Within r2SCAN, amorphous MgAl₂O₄ with one added Rh atom (charge +1, mean over cells' lowest sites) (remark: a learned potential made the glass) is found to have a Bader partial charge of rhodium of 0.53 e and a total magnetisation of 2 μ_B.
Within r2SCAN, the Rh_{N} defect in HfN (Fm3̄m) is found to have a partial charge on rhodium from Bader analysis of -1.94 e, a local magnetic moment on Rh of 0 μ_B, a defect relaxation volume of 15.3 Å^3 and a nearest Rh–Hf separation of 2.44 Å.
Within r2SCAN, the Rhᵢ defect in β-Si₃N₄ (charge -3, atom: Rh with 4 Si at 2.32 to 2.46 Å and 7 N at 2.60 to 2.94 Å, part of the defect) (remark: metastable, as the same atoms form a lower defect) is found to have a Rh Bader charge q (ground state) of -1.23 e.
A surface Rh atom (bonded to 9 Rh, and to C of the adsorbate; 0.1 Å above the adsorbate-free surface's top heavy atom) beside reacted RuCp2 (split into C5H5Ru (on Rh) and C5H5 (on Rh)) on bare Rh(111) (coverage 1.01 per nm²) was studied in r2SCAN on r2SCAN+rVV10 geometries (remark: other products may be lower), where its ground-state QTAIM charge of Rh equals 0.07 e and its final-state partial charge on Rh from Bader analysis, including the charge of the core hole equals -0.07 e.
Within r2SCAN, vacancy-assisted Rh migration in Nb (Im3̄m) (on Nb's site, paired with a vacancy of Nb) is found to have a rhodium Bader net charge in the minimum-energy state of -1.60 e, a m_Rh, lowest-energy state of 0 μ_B, a relaxation volume Ω_rel of the lowest-energy state of -13.3 Å^3 and a closest Rh-Nb contact in the lowest-energy structure of 2.81 Å.
Rh migration by the interstitial mechanism in W2C (P-31m) was studied in r2SCAN, where its rhodium Bader net charge in the minimum-energy state equals -0.46 e, its m_Rh, lowest-energy state equals 0 μ_B, its relaxation volume Ω_rel of the lowest-energy state equals 13.6 Å^3, its closest Rh-C contact in the lowest-energy structure equals 2.15 Å and its closest Rh-W contact in the lowest-energy structure equals 2.49 Å.
an extra Rh atom in phosphosilicate glass with one P to eight Si (charge +1, mean over cells) was studied in r2SCAN (remark: the glass is a bond-switching model), where its Bader charge of rhodium (Rh) at the beginning of the diffusion hop equals 0.76 e, its total spin moment at the initial state (IS) of the hop equals 2 μ_B, its NN distance of Rh (initial state, IS, of the migration path) equals 2.19 Å and its strain energy of the amorphous host at the initial state of the hop equals 0.40 eV.
The Rh_{Ti} defect in RuTi (Pm3̄m) was studied in r2SCAN, where its partial charge on rhodium from Bader analysis equals -0.56 e, its local magnetic moment on Rh equals 0.97 μ_B, its defect relaxation volume equals -0.4 Å^3, its nearest Rh–Ru separation equals 2.72 Å and its nearest Rh–Ti separation equals 2.97 Å.